DFT results

When CH₃C(O)CCCH₂/RuSi(110) (CsCl-type, Ru/Si-terminated) is calculated with optB88-vdW//rev-vdW-DF2 (remark: the same calculation in rev-vdW-DF2 missed its lab check), the formation energy (against CH4(g), H2O(g) and H2(g)) is 5.45 eV. We ran DFT-r2SCAN on an O atom (bonded to 2 In and 1 Ga; 3.66 Å from the defect) at an O vacancy holding one H (charge -1; as H on metal; the missing O was bonded to 2 In and 1 Ga; nearest metals In at 1.9 Å, Ga at 2.1 Å, In at 2.3 Å, Zn at 2.7 Å and Zn at 3.2 Å) in amorphous In-Ga-Zn oxide (In:Ga:Zn = 2:1:1) (remark: not checked against measurements; a learned potential made the glass; it may ionize in a larger cell; metals trap two of the electrons, and in HSE06 such forms are almost never as stable as charge +1; without the cell's charged background, about 0.2 eV higher per unit of positive charge; with the core hole its sign may differ) and found that its initial-state O 1s binding-energy shift (relative to its element's mean in the defect-free film) is 0.04 eV and its initial-state O 1s binding-energy shift (relative to the same atom without the defect) is -0.12 eV. We ran LAK on r2SCAN geometries on an O atom (bonded to 2 In and 2 Zn; 3.02 Å from the defect) at an O vacancy holding one H (charge -1; as H on metal; the missing O was bonded to 3 In and 1 Zn; nearest metals In at 1.7 Å, In at 2.3 Å, In at 2.5 Å, In at 2.5 Å and Zn at 3.5 Å) in amorphous In-Zn oxide (In:Zn = 1:1) (remark: such values missed their lab check; a learned potential made the glass; it may ionize in a larger cell; metals trap two of the electrons, and in HSE06 such forms are almost never as stable as charge +1) and found that its quadrupole coupling C_Q of ¹⁷O is 5.97 MHz. We ran HSE06 ΔSCF on r2SCAN+rVV10 geometries on a C atom (in a molecule with no bond to the surface; bonded to H, 2 C and Hf; one of 10 alike) of intact adsorbed HfCp2Me2 on amorphous SiO₂ with 4.1 OH groups/nm² (coverage 0.69 per nm²) (remark: not checked against measurements; one small patch, and a learned potential made the glass; the surface is metastable, as it has a lower form) and found that its core-level C 1s binding-energy shift (relative to C bonded to H, 2 C and Hf in gaseous HfCp2Me2) is -0.37 eV. When bis(tert-butylimido)bis(dimethylamido)molybdenum adsorbed on a full inhibitor layer of acetylacetone (enol) (bound by Hacac + OH* → C5H7O2* + H2O; 3.6 per nm²), less one molecule per cell, on amorphous Al₂O₃ with 7.2 OH/nm² (1.11 nm² cell) is calculated with transition-state theory on rev-vdW-DF2//r2SCAN+rVV10 (remark: not checked against measurements; crowded by its periodic images; one patch of a glass that a learned potential made; the slab has a lower form; with estimated vibrations), the Arrhenius activation energy of molecular desorption (250 °C) is 0.81 eV, the log10 of the rate constant of molecular desorption in s⁻¹ (150 °C) is 10.0 and the log10 of the rate constant of molecular desorption in s⁻¹ (250 °C) is 11.9. We ran ωB97X-D3(BJ) on the gas-phase ligand exchange RuCl2(CO)3 + AlH3 → RuHCl(CO)3 + AlH2Cl and found that its Ru-Cl distance (reacting bond in the first reactant) is 2.31 Å, its Ru-Cl Mayer bond order (reacting bond in the first reactant) is 0.95, its Hirshfeld charge on the Ru in the first reactant is 0.39 e, its Al-H distance (reacting bond in the second reactant) is 1.59 Å, its Al-H Mayer bond order (reacting bond in the second reactant) is 0.95 and its Hirshfeld charge on the Al in the second reactant is 0.49 e. When an O atom (bonded to 2 In, 1 Ga and 1 Zn; 3.15 Å from the defect) at interstitial H (charge +1; as a hydroxyl; nearest metals In at 2.6 Å, In at 2.6 Å, In at 2.7 Å, Ga at 2.8 Å and Ga at 2.9 Å) in amorphous In-Ga-Zn oxide (In:Ga:Zn = 3:1:2) is calculated with DFT-r2SCAN (remark: not checked against measurements; a learned potential made the glass; without the cell's charged background, about 0.2 eV higher per unit of positive charge; with the core hole its sign may differ), the initial-state O 1s binding-energy shift (relative to its element's mean in the defect-free film) is 0.45 eV and the initial-state O 1s binding-energy shift (relative to the same atom without the defect) is 0.11 eV. We ran B3LYP-D4/C-PCM with no outer waters on aqueous [Ga(NO3)(OH)(H2O)4]⁺ (octahedral, singlet, ligand bound by 1 O; ligand, in any protonation state: nitrate) and found that its bond length from Ga to the ligand's O is 2.055 Å, its bond length from Ga to hydroxide is 1.848 Å, its shortest bond length from Ga to water is 2.023 Å and its longest bond length from Ga to water is 2.056 Å. When tetragonal Sc₂Ir₅SiB₂ [P4/mbm] (r2SCAN structure) is calculated with r2SCAN + spin-orbit coupling + Boltzmann transport with a constant mean free path (remark: not checked against measurements), the transverse orbital magnetoresistance Δρ/ρ (averaged over three axes, with field times mean free path at 100 T nm) is 3.3 %, the transverse orbital magnetoresistance Δρ/ρ (averaged over three axes, with field times mean free path at 1000 T nm) is 75 %, the longitudinal orbital magnetoresistance Δρ/ρ (averaged over three axes, with field times mean free path at 100 T nm) is 1.1 % and the longitudinal orbital magnetoresistance Δρ/ρ (averaged over three axes, with field times mean free path at 1000 T nm) is 16 %. We ran r2SCAN-D4//ωB97M-V on the gas-phase reaction Fe(acac)2 + H2O → Fe(OH)(acac) + Hacac (acac: acetylacetonato) (remark: not checked against measurements; the saddle lies below the separated products; the barrier from the reactants' complex may be much higher) and found that its activation enthalpy at 298 K (one step, from separated reactants) is 19.0 kJ/mol. We ran RPBE//r2SCAN+rVV10 on the reaction Cl* + H* → HCl(g) (recombinative desorption) at neighbouring atoms of two dimers in one row (Ge-Cl and Ge-H) on otherwise clean Ge(001)-2×1 under −1.5% in-plane strain (2.48 nm² cell) (remark: not checked against measurements) and found that its reaction energy (to the separated products) is 1.08 eV, its reaction energy (to the adsorbed products, before desorption) is 1.09 eV and its desorption energy of the gaseous product is 0.00 eV. We ran DD-RSH-CAM on copper in an interstitial position in rutile tin dioxide [P4₂/mnm] (remark: a lower state may be missing; the carriers may be the host's own; a charge may not be stable; this method missed its lab check on levels) and found that its emission width at 300 K (electron capture at charge +3) is 0.73 eV. We ran scalar-relativistic MP2 on a two-atom system of uncharged Mo and Rh in free space (lowest electronic state found, relative to the separate atoms) (remark: not checked against measurements) and found that its interaction energy (0.45 Å apart) is 3744.9 eV, its interaction energy (0.5 Å apart) is 2725.6 eV, its interaction energy (0.6 Å apart) is 1551.7 eV, its interaction energy (0.7 Å apart) is 917.6 eV, its interaction energy (0.8 Å apart) is 535.1 eV and its interaction energy (0.9 Å apart) is 311.7 eV. We ran rev-vdW-DF2 on NH₂ adsorbed on RhSi(011) (MnP type, b < a < c setting) with Si termination (remark: this method missed its lab check) and found that its formation energy (against NH3(g) and H2(g)) is -0.89 eV. We ran r2SCAN+rVV10//rev-vdW-DF2 on CH2CHNH2 adsorbed on Ni/Si-terminated NiSi(010) (axes b < a < c) (remark: the same calculation in rev-vdW-DF2 missed its lab check on binding energies) and found that its harmonic free energy of adsorption at 10 Pa (200 °C) is -1.33 eV, its harmonic free energy of adsorption at 10 Pa (300 °C) is -1.03 eV and its harmonic free energy of adsorption at 10 Pa (400 °C) is -0.73 eV. We ran DFT (LDA) on perovskite-structured SrTiO₃ ((111) film clamped to the lattice of BaSnO3, space group Cc, pseudocubic axes a ≤ b ≤ c, single domain at 0 K and fixed strain) (remark: the same calculation in r2SCAN+rVV10 missed its lab check; the cell is polar, so this may be a frozen ferroelectric's response; omits the quantum motion that keeps real SrTiO3 non-polar) and found that its lowest principal static permittivity is 29.1, its middle principal static permittivity is 38.3 and its highest principal static permittivity is 86.2. We ran HSE06-D3//r2SCAN+rVV10 on HNEt2 adsorbed on Si(100)-(2×1), with one H on each dimer atom (coverage 0.85 per nm², intact) (remark: not checked against measurements) and found that its adsorption energy (negative if bound) is -0.43 eV. We ran harmonic transition-state theory on r2SCAN+rVV10//rev-vdW-DF2 on the reaction IrCl(CO)3* + AlH2* → Ir(CO)3* + AlH2Cl* on Al/Ir-terminated IrAl(110) (remark: the same calculation in rev-vdW-DF2 missed its lab check on barriers; a bond is so stretched that an adsorbate may be little more than its pieces; the barrier may be far too high, as the path may not begin at the reactant's lowest pose; only an estimate, as no saddle converged) and found that its log10 of the forward rate constant in s⁻¹ (200 °C, per site at unit coverages) is 0.7, its log10 of the forward rate constant in s⁻¹ (300 °C, per site at unit coverages) is 2.8, its log10 of the forward rate constant in s⁻¹ (400 °C, per site at unit coverages) is 4.3 and its log10 of the backward rate constant in s⁻¹ (300 °C, per site at unit coverages) is -11.4. We ran LAK on r2SCAN geometries on Zr-substituted InGaZnO₄ (R3m, 25% of the In sublattice, 3.1×10²¹ cm⁻³) (crystal with Ga and Zn in separate layers, periodic array of neutral dopants, at the undoped r2SCAN lattice, no spin-orbit coupling) (remark: the same calculation in HSE06 missed its lab check) and found that its optical effective mass along c (undoped host with as many electrons in rigid bands) is 0.960 m_e and its optical effective mass perpendicular to c (undoped host with as many electrons in rigid bands) is 0.555 m_e. When the reaction Ru(PhEt)(chd)* → Ru(cyclo[CH2CHCHCHCHCH])(PhEt)* + H* on Ru(0001) precovered with 7.5 NH per nm² (1.59 nm² cell, PhEt: ethylbenzene, chd: 1,3-cyclohexadiene) is calculated with r2SCAN+rVV10//rev-vdW-DF2 (remark: the same calculation in rev-vdW-DF2 missed its lab check on clean surfaces' barriers; it binds differently on the clean surface), the energy of the transition state less that on the clean surface, both relative to the gas is 0.56 eV. When a Zn atom (bonded to 2 Cl, and to 2 O of the surface) of intact adsorbed ZnCl2 on amorphous InGaZnO₄ with 6.9 OH groups/nm² (coverage 0.86 per nm²) is calculated with r2SCAN on r2SCAN+rVV10 geometries (remark: one small patch, and a learned potential made the glass; the surface is metastable, as it has a lower form; a bond of the surface opens), the Bader charge of Zn (ground state) is 1.21 e, the Bader charge of Zn (with the core hole, counting its charge) is 1.78 e and the adsorbate's gain of Bader electrons with the core hole (which overstates the charge transfer) is 0.26. We ran r2SCAN+rVV10 on HF adsorbed on bare Nb(110) (coverage 0.81 per nm², intact) (remark: this method missed its lab check; at best metastable, as a reacted form is lower in r2SCAN+rVV10) and found that its adsorption energy (negative if bound) is -0.42 eV. We ran ωB97M-V//ωB97X-D3(BJ) on the gas-phase reaction SiCl3(CH2CH2CH3) + cyclo[NHSiH2NHSiH2] → SiCl2(CH2CH2CH3)(NHSiH2NHSiH2Cl) (second reactant: a molecular model of a silazane ring of two Si; surface modeled: silicon nitride) and found that its Eckart tunneling factor at the highest transition state (100 °C) is 1, its Eckart tunneling factor at the highest transition state (200 °C) is 1, its Eckart tunneling factor at the highest transition state (300 °C) is 1 and its Eckart tunneling factor at the highest transition state (400 °C) is 1. We ran r2SCAN+rVV10 on wurtzite GaN doped with 33.3% Y on the cation sites ((0001) film at +1% biaxial strain, one quasi-random Ga32Y16N48 cell) (remark: not checked against measurements) and found that its static permittivity perpendicular to c (at fixed strain) is 11.84 and its static permittivity along c (at fixed strain) is 15.82. When an O atom (bonded to 1 Ga and 2 Zn; 2.96 Å from the defect) at an O vacancy (charge 0; the missing O was bonded to 2 Ga and 2 Zn; nearest metals Zn at 1.7 Å, Ga at 1.8 Å, Ga at 1.8 Å, Zn at 2.6 Å and Zn at 3.1 Å) in amorphous Ga-Zn oxide (Ga:Zn = 1:1) is calculated with DFT-r2SCAN (remark: such values missed their lab check; a learned potential made the glass), the quadrupole coupling C_Q of ¹⁷O is 6.05 MHz and the field-gradient asymmetry η is 0.17. When a Ga atom (with a share of the trapped electrons; neighbours O at 1.87, 1.87 and 1.96 Å; nearest metal Ga at 2.50 Å; 1.51 Å from the defect) at an O vacancy (charge 0; the missing O was bonded to 3 Ga; nearest metals Ga at 1.5 Å, Ga at 1.7 Å, Ga at 2.5 Å, In at 3.0 Å and Ga at 3.3 Å) in amorphous In-Ga-O with In:Ga = 1:1 is calculated with DFT-r2SCAN (remark: a learned potential made the glass), the gain of s electrons in the atom's sphere (relative to the same atom without the defect) is 0.10. We ran DFT-r2SCAN on an O atom (bonded to 1 In, 1 Ga and 1 Zn; 2.84 Å from the defect) at interstitial H (charge -1; as a hydroxyl; nearest metals Ga at 2.5 Å, Zn at 2.8 Å, In at 2.9 Å, Ga at 3.0 Å and Zn at 3.3 Å) in In-Ga-Zn oxide (amorphous, 1:1:2 metal atomic ratio) (remark: such values missed their lab check; a learned potential made the glass; metals trap two of the electrons, and in HSE06 such forms are almost never as stable as charge +1; includes a lasting rearrangement of the glass) and found that its quadrupole coupling C_Q of ¹⁷O is 4.30 MHz and its field-gradient asymmetry η is 0.72. We ran rev-vdW-DF2 on the reaction MoHCp(CO)3* → MoCp(CO)3* + H* on Mo(110) (remark: this method missed its lab check; it probably has a faster way to split) and found that its activation barrier from the adsorbed reactant is 0.01 eV and its energy of the transition state relative to the gas-phase reactant is -5.47 eV. We ran r2SCAN+rVV10 on Hf adatom on free-standing 1H-MoS₂ monolayer with a Mo monovacancy (where it lands, in a periodic sheet of 80 atoms) and found that its highest filled level relative to the vacuum (on the atom's side) is -6.06 eV and its lowest empty level relative to the vacuum (on the atom's side) is -5.77 eV. When wurtzite GaN with Yb on 4.17% of the cation sites (stress-free, one quasi-random Ga46Yb2N48 cell) is calculated with DFT-HSE06 (remark: not checked against measurements), the static permittivity perpendicular to c (at fixed strain) is 9.43 and the static permittivity along c (at fixed strain) is 10.55. When the reaction O-H* + MoOCl4 → O-MoCl4(OH)* on amorphous Si2N2O with 1.7 NH2, 3.4 OH and 3.4 NH per nm² (1.18 nm² cell) is calculated with r2SCAN+rVV10 (remark: its edge-sharing tetrahedra may be unusually reactive; one patch of a glass that a learned potential made; the product is barely a minimum; the slab has a lower form), the length of the new H-O bond in the product is 1.05 Å and the length of the new Mo-O bond in the product is 1.90 Å. When the reaction NH* → H* + N* on Si-terminated NbSi2(10-12) is calculated with RPBE//rev-vdW-DF2 (remark: the surface itself rearranges), the activation barrier from the adsorbed reactant is 1.42 eV.